DFT results

Compound  Symmetry  Case  Method  Result  lab value
Ruddlesden-Popper La2CoO4  I4/mmm  +2% strain applied along the [100] axis  DFT-PBE  theoretical density 6.999 g cm⁻³; ⟨dNN⟩ 2.147 Å; d_max from O to its first coordination shell 2.324 Å  -
TiSi3O8  P-6m2  P-6m2 ordering, 30% unlike pairs  DFT-PBEsol  theoretical density 1.926 g cm⁻³; ⟨dNN⟩ 1.635 Å; unit-cell parameter a 5.379 Å; lattice constant c 17.91 Å  -
Ti5C2N3  R-3m  -  DFT-PBE  theoretical density 5.168 g cm⁻³; ⟨dNN⟩ 2.132 Å; unit-cell parameter a 3.028 Å; lattice constant c 37.08 Å; Ti-site bond length averaged over the 6 nearest neighbours 2.141 Å  -
α-CsPbI3  -  -  DFT-PBE  theoretical density 4.554 g cm⁻³; ⟨dNN⟩ 3.468 Å; unit-cell parameter a 6.405 Å; I-site bond length averaged over the 2 nearest neighbours 3.203 Å  a = 6.289 Å (cubic perovskite)
Ba3CdSb2O9  P-3m1  -  DFT-PBE  theoretical density 6.756 g cm⁻³; ⟨dNN⟩ 2.206 Å; unit-cell parameter a 5.940 Å; lattice constant c 7.336 Å; Sb-site bond length averaged over the 6 nearest neighbours 2.030 Å  -
MoSeTe  P-6m2  -  PBE+D3(BJ)  theoretical density 7.674 g cm⁻³; ⟨dNN⟩ 2.625 Å; unit-cell parameter a 3.383 Å; lattice constant c 13.21 Å; Mo-site bond length averaged over the 6 nearest neighbours 2.625 Å  -
CaCuOSe  Cmcm  -  DFT-PBE  theoretical density 4.927 g cm⁻³; ⟨dNN⟩ 2.233 Å; unit-cell parameter a 3.409 Å; b-axis length 13.61 Å; lattice constant c 5.770 Å; Se-site bond length averaged over the 2 nearest neighbours 2.331 Å  -
antiperovskite Na3OI  -  -2.4% biaxial strain parallel to (001)  DFT-PBE  theoretical density 3.413 g cm⁻³; ⟨dNN⟩ 2.523 Å; shortest Na–neighbor distance in the first coordination shell 2.313 Å; d_max from Na to its first coordination shell 2.409 Å; (001) out-of-plane strain 1.694 %  -